{"formula": "DyHoCBr2", "sg": "P3m1", "xc": "r2SCAN+rVV10 shifted to the HSE06 gap", "refractive index extrapolated to infinite wavelength": 2.64, "ion-clamped dielectric constant": 6.96, "refractive index at 589 nm": 2.46, "Δn (long-wavelength limit)": 0.331, "589 nm birefringence": 0.183, "threshold energy for direct absorption of 1 per micrometer [eV]": 1.56}
{"formula": "K2PbO3", "sg": "Pnma", "xc": "r2SCAN meta-GGA", "electron occupation of the 2p subshell per oxygen atom": 5.0, "VBM-referenced center of mass of the occupied O 2p partial DOS [eV]": -1.08}
{"formula": "Rh4Mg3Sc", "sg": "R-3m, rhombohedral", "xc": "r2SCAN meta-GGA", "zz component of the Sc electric-field-gradient tensor in its principal axis system [×10²¹ V/m²]": 0.02}
{"formula": "La5Si2BO13", "sg": "Pm, monoclinic", "xc": "r2SCAN meta-GGA", "energy separation ΔE to the next valence band [eV]": 0.06}